DFT results

Crystal, System, Functional, Remark, Result
clean (100) surface of TiN, "reaction [C5H7O2]* + Ru(chd)(CO)3 → [C5H7O2]Ru(chd)(CO)2* + CO (Ru(chd)(CO)3 = tricarbonyl(1,3-cyclohexadiene)ruthenium) at a full inhibitor layer of acetylacetone (enol) (bound by Hacac → C5H7O2* + ½ H2; 3.4 per nm²), A = 1.78 nm² per cell", optB88-vdW//r²SCAN+rVV10, "not checked against measurements; a structure isn't fully relaxed; from a constrained structure, not a true saddle", apparent activation energy relative to the separated reactants 5.00 eV
amorphous Si3N4 with 4.3 NH2 and 4.3 NH per nm², "reaction [C2H2N3]* + Hf(NMe2)4 → NMe2* + [C2H2N3]Hf(NMe2)3 (Hf(NMe2)4 = tetrakis(dimethylamido)hafnium) at a full inhibitor layer of 1,2,4-triazole (bound by triazole + NH2* → C2H2N3* + NH3; 3.4 per nm²), 1.16 nm² cell", r²SCAN+rVV10, not checked against measurements; its edge-sharing tetrahedra may be unusually reactive; one patch of a glass that a learned potential made; the slab has a lower form, apparent activation energy relative to the separated reactants 0.57 eV; activation barrier from the adsorbed state 1.74 eV; energy of the adsorbed products relative to the separated reactants -1.88 eV; energy of the separated products relative to the separated reactants -0.93 eV
AlN glass, "reaction Al-N + NH3 → Al-NH2 + H-N of one molecule with one Al-N bond, attack at the Al of one AlN4 unit, on a typical 1.84 Å bond whose leaving N is shared by 4 Al at 85°, 126° and 129° to it", r²SCAN+rVV10, "barely checked against measurements; a learned potential made the glass; other bonds change too; probably about 0.2 eV too low, to judge by coupled cluster on molecules; the search is unsure in glasses with a metal; the attacked bond doesn't fully break; includes a lasting rearrangement of the glass", reaction barrier measured from the free molecule and the empty glass 2.98 eV
bare Cu(111), "reaction HfCp(NMe2)3 → Hf(C5H5)(NMe2)2* + NMe2* (HfCp(NMe2)3 = (cyclopentadienyl)tris(dimethylamido)hafnium) at a full inhibitor layer of butanethiol (bound by BuSH → C4H9S* + ½ H2; 6.1 per nm²), less one molecule per cell,, 1.48 nm² cell", r²SCAN+rVV10, "not checked against measurements; a surface atom is drawn up, over an unknown barrier; from a constrained structure, not a true saddle; its electronic state is in doubt", "apparent activation energy relative to the separated reactants 3.44 eV; activation barrier from the adsorbed state 4.21 eV; transition-state energy difference between the inhibited and uninhibited surfaces (inhibited − uninhibited, each at its best site) 4.22 eV"
pristine W(110), "reaction [C4H7O]* + Ru(tmm)(CO)3 → [C4H7O]Ru(tmm)(CO)2* + CO (Ru(tmm)(CO)3 = tricarbonyl(trimethylenemethane)ruthenium) at a full inhibitor layer of butanal (bound by butanal → C4H7O* + ½ H2; 4.0 per nm²), A = 1.48 nm² per cell", r²SCAN+rVV10, "not checked against measurements; from a constrained structure, not a true saddle", apparent activation energy relative to the separated reactants 2.71 eV; activation barrier from the adsorbed state 3.15 eV
OSG (SiCOH) with one methyl group per three Si atoms (modeled as Si30C10O55H30), "reaction Si-O + HCl → Si-Cl + H-O of one molecule with one Si-O bond, for one 1.65 Å Si–O bond selected for low transition-state energy, attacked Si coordinated by 3 O and 1 C, leaving O by 2 Si, Si–O–Si angle 122°", r²SCAN+rVV10, "barely checked against measurements; the glass is a bond-switching model; probably about 0.2 eV too low, to judge by coupled cluster on molecules", reaction barrier measured from the free molecule and the empty glass 0.81 eV; barrier to reaction from the molecule's energetically most favourable state beside the bond 1.21 eV
pristine Mo(110), "reaction [C4H10O3P]* + Mo(PhEt)2 → [C4H10O3P]Mo(PhEt)* + PhEt (Mo(PhEt)2 = bis(ethylbenzene)molybdenum) at a full inhibitor layer of butylphosphonic acid (bound by BuPO3H2 → PC4H10O3* + ½ H2; 5.9 per nm²), A = 1.54 nm² per cell", rev-vdW-DF2//r²SCAN+rVV10, "not checked against measurements; a structure isn't fully relaxed; from a constrained structure, not a true saddle", apparent activation energy relative to the separated reactants 7.24 eV; activation barrier from the adsorbed state 7.67 eV
amorphous SiO2 surface bearing 4.1 OH groups per nm², "reaction [C5H13O2Si]* + Mo(PhEt)2 → [C5H13O2Si]Mo(PhEt)* + PhEt (Mo(PhEt)2 = bis(ethylbenzene)molybdenum) at a full inhibitor layer of trimethoxy(propyl)silane (bound by Si(nPr)(OMe)3 + H* → SiC5H13O2* + CH4O; 2.8 per nm²), less one molecule per cell,, A = 1.45 nm² per cell", r²SCAN+rVV10, "not checked against measurements; from a constrained structure, not a true saddle; one patch of a glass that a learned potential made; the constraint may raise the top; the slab has a lower form", apparent activation energy relative to the separated reactants 1.85 eV; activation barrier from the adsorbed state 2.77 eV
amorphous HfO2 surface bearing 6.7 OH groups per nm², "reaction O-[C6H11]* + HfCl4 → O-HfCl3* + [C6H11]Cl at a full inhibitor layer of 3-hexyne (bound by hexyne + H* → C6H11*; 2.5 per nm²), A = 1.19 nm² per cell", HSE06-D3(BJ)//r²SCAN+rVV10, "not checked against measurements; from a constrained structure, not a true saddle; one patch of a glass that a learned potential made", apparent activation energy relative to the separated reactants 0.72 eV; activation barrier from the adsorbed state 2.32 eV
low-k organosilicate glass (SiCOH) with a 2:3 CH3:Si ratio (Si27C18O45H54 supercell), "reaction Si-O + CH3OH → Si-OCH3 + H-O of one molecule with one Si-O bond, attack on Si bonded to 4 O, cleaving one typical 1.62 Å bond to O that bridges 2 Si at 139°", r²SCAN on r²SCAN+rVV10 geometries, "barely checked against measurements; the glass is a bond-switching model; probably about 0.2 eV too low, to judge by coupled cluster on molecules", reaction barrier measured from the free molecule and the empty glass 1.67 eV; barrier to reaction from the molecule's energetically most favourable state beside the bond 1.90 eV
bare Ru(0001), "reaction [C2H3O2]* + Ta(NMe2)5 → NMe2* + [C2H3O2]Ta(NMe2)4* (Ta(NMe2)5 = pentakis(dimethylamido)tantalum) at a full inhibitor layer of acetic acid (bound by AcOH → C2H3O2* + ½ H2; 7.6 per nm²), 1.57 nm² cell", rev-vdW-DF2//r²SCAN+rVV10, "not checked against measurements; a surface atom is drawn up, over an unknown barrier; from a constrained structure, not a true saddle", apparent activation energy relative to the separated reactants 6.93 eV; activation barrier from the adsorbed state 7.47 eV
"hydroxylated monoclinic ZrO2(-111), with 4.5 bridging OH per nm²", "reaction O-H* + Ru(EtCp)2 → O-Ru(EtCp)* + EtCpH (Ru(EtCp)2 = bis(ethylcyclopentadienyl)ruthenium) at a full inhibitor layer of acetic acid (bound by AcOH + OH* → C2H3O2* + H2O; 4.5 per nm²), less one molecule per cell,, 1.33 nm² cell", r²SCAN+rVV10, not checked against measurements, "apparent activation energy relative to the separated reactants 1.93 eV; activation barrier from the adsorbed state 3.06 eV; transition-state energy difference between the inhibited and uninhibited surfaces (inhibited − uninhibited, each at its best site) 1.14 eV; energy of the adsorbed products relative to the separated reactants 1.06 eV; energy of the separated products relative to the separated reactants 1.47 eV"
amorphous Al2O3 surface bearing 7.2 OH groups per nm², "reaction [C3H7O]* + MoCl5 → Cl* + [C3H7O]MoCl4 at a full inhibitor layer of isopropanol (bound by iPrOH + OH* → C3H7O* + H2O; 3.6 per nm²), less one molecule per cell,, A = 1.11 nm² per cell", optB88-vdW//r²SCAN+rVV10, not checked against measurements; an unconfirmed saddle; one patch of a glass that a learned potential made; the slab has a lower form, apparent activation energy relative to the separated reactants -0.95 eV; activation barrier from the adsorbed state 0.16 eV
amorphous SiCN:H with a hydrogen content of 39 at.% (simulation cell Si36N22C28H54), "reaction Si-C + NH3 → Si-NH2 + H-C of one molecule with one Si-C bond, at one 1.92 Å Si–C linkage selected for a low-energy saddle point, target Si bonded to 2 N and 2 C, leaving C to 1 H and 3 Si, with Si–C–X angles of 93°, 102° and 146°", rev-vdW-DF2 on r²SCAN+rVV10 geometries, "barely checked against measurements; the glass is a bond-switching model; probably about 0.2 eV too low, to judge by coupled cluster on molecules", reaction barrier measured from the free molecule and the empty glass 0.87 eV; barrier to reaction from the molecule's energetically most favourable state beside the bond 1.32 eV
"Mo native oxide, modeled as a-MoO3 with 4.1 OH/nm²", "reaction O-H* + MoO2Cl2 → O-MoO2Cl* + HCl at a full inhibitor layer of (dimethylamino)trimethylsilane (bound by SiMe3(NMe2) + H* → SiC3H9* + C2H7N; 2.7 per nm²), less one molecule per cell,, A = 1.46 nm² per cell", r²SCAN+rVV10, "not checked against measurements; from a constrained structure, not a true saddle; one patch of a glass that a learned potential made", "apparent activation energy relative to the separated reactants -0.22 eV; activation barrier from the adsorbed state 0.75 eV; transition-state energy difference between the inhibited and uninhibited surfaces (inhibited − uninhibited, each at its best site) -0.25 eV"
amorphous SiC:H dielectric whose H atomic fraction is 42% (represented by Si40C44H60), "reaction Si-CH3 + NH3 → Si-NH2 + CH4 of one molecule with one Si-CH3 bond, one representative site: d(Si–C) = 1.88 Å, attacked Si neighbors 4 C, leaving C neighbors 3 H + 1 Si, ∠Si–C–X = 106°, 108°, 120° from this bond", r²SCAN+rVV10, "barely checked against measurements; the glass is a bond-switching model; probably about 0.2 eV too low, to judge by coupled cluster on molecules", reaction barrier measured from the free molecule and the empty glass 2.52 eV; barrier to reaction from the molecule's energetically most favourable state beside the bond 2.56 eV